Simulation summary

- Zr4Zn2O (space group P4/mmm): r²SCAN density 7.00 g/cm³, energy above competing phases 55 meV/atom, cohesive energy 5.06 eV/atom, states at Fermi level 0.50 per eV per atom
- Ta8Co (space group I4/mmm): r2SCAN+rVV10 density 16.26 g/cm³, energy above competing phases 52 meV/atom, cohesive energy 7.90 eV/atom, states at Fermi level 0.86 per eV per atom
- Ca5Sn2As6 (space group Pbam): r2SCAN+rVV10 density 4.46 g/cm³, energy above competing phases -15 meV/atom, cohesive energy 3.85 eV/atom
- Hf3TiN2 (space group C2/m): r²SCAN density 11.47 g/cm³, energy above competing phases 109 meV/atom, cohesive energy 6.84 eV/atom, states at Fermi level 0.46 per eV per atom
- KTa2Se4 (space group Pm): r2SCAN+rVV10 density 6.71 g/cm³, energy above competing phases 89 meV/atom, cohesive energy 5.10 eV/atom, states at Fermi level 0.29 per eV per atom
- La10Sn4O3 (space group I4/mmm): r2SCAN+rVV10 density 6.89 g/cm³, energy above competing phases 24 meV/atom, cohesive energy 5.43 eV/atom, states at Fermi level 0.85 per eV per atom
- CuCl2 (space group P-1): r2SCAN+rVV10 density 3.64 g/cm³, energy above competing phases 75 meV/atom, cohesive energy 2.98 eV/atom; vs expt.: CuCl2 (C2/m): density 3.44 g/cm³, cohesive energy 2.85 eV per atom (heats of formation)
- Nd2InNbO7 (space group Imma): r2SCAN+rVV10 density 6.76 g/cm³, energy above competing phases 21 meV/atom
- SrCu2GeS4 (space group P3221): r²SCAN density 4.17 g/cm³, energy above competing phases -9 meV/atom, cohesive energy 4.10 eV/atom; vs expt.: SrCu2GeS4 (trigonal): density 4 g/cm³ (directly measured, not X-ray)
- Ca3IrO6 (space group P21/c): r²SCAN density 5.31 g/cm³, energy above competing phases -46 meV/atom, cohesive energy 5.40 eV/atom
- perovskite CaMnO3 (space group Pnma): r2SCAN+U density 4.61 g/cm³, energy above competing phases 12 meV/atom
- orthorhombic ZnSnN2 (space group Pna21): r2SCAN+rVV10 density 6.58 g/cm³, energy above competing phases -104 meV/atom, cohesive energy 3.81 eV/atom
- Hf2BN (space group Cmcm): rev-vdW-DF2 density 12.91 g/cm³, energy above competing phases 48 meV/atom, states at Fermi level 0.26 per eV per atom
- LiGeSbTe3 (space group P3m1): r2SCAN+rVV10 density 5.85 g/cm³, energy above competing phases 34 meV/atom, cohesive energy 3.00 eV/atom
- Cu11Mn13O32 (space group R32): r2SCAN+U density 5.56 g/cm³, energy above competing phases 16 meV/atom
- La2CuInSe5 (space group Pnma): r²SCAN density 6.40 g/cm³, energy above competing phases 0 meV/atom, cohesive energy 4.53 eV/atom
- Ba2Mn2Sb2O (space group P63/mmc): r2SCAN+rVV10 density 5.64 g/cm³, energy above competing phases -37 meV/atom, cohesive energy 4.23 eV/atom
- HfZr2Ge2 (space group P4/mbm): r²SCAN density 8.73 g/cm³, energy above competing phases -6 meV/atom, cohesive energy 5.96 eV/atom, states at Fermi level 0.72 per eV per atom
- ScMgZr (space group I4/mmm): r²SCAN density 3.53 g/cm³, energy above competing phases 265 meV/atom, cohesive energy 3.59 eV/atom, states at Fermi level 0.75 per eV per atom
- BaGa2GeS6 (space group P1): r2SCAN+rVV10 density 3.90 g/cm³, energy above competing phases -20 meV/atom, cohesive energy 4.21 eV/atom; vs expt.: BaGa2GeS6 (trigonal, R3): density 3.902 g/cm³ (X-ray density)
- BaLaSmCuO5 (space group Cmmm): r2SCAN+U density 7.16 g/cm³, energy above competing phases 7 meV/atom
- CuScSe2 (space group C2/m): r²SCAN density 5.33 g/cm³, energy above competing phases -2 meV/atom, cohesive energy 4.54 eV/atom; vs expt.: CuScSe2 (trigonal, P-3): density 5.39 g/cm³ (X-ray)
- Nb2BC (space group Cmcm): r²SCAN density 7.52 g/cm³, energy above competing phases 33 meV/atom, cohesive energy 7.40 eV/atom, states at Fermi level 0.34 per eV per atom
- Sc3SiS2 (space group Immm): GGA-PBEsol density 3.50 g/cm³, energy above competing phases 46 meV/atom, states at Fermi level 0.31 per eV per atom